DFT results

DD-RSH-CAM+SOC run on Zn2TeSe [Cm, #8], biaxially strained by +2.4% in the (001) plane, cell otherwise fixed finished: theoretical min. direct gap = 2.237 eV [experiment: unstrained ZnSe0.5Te0.5 (alloy, F-43m): band gap = 2.3 eV]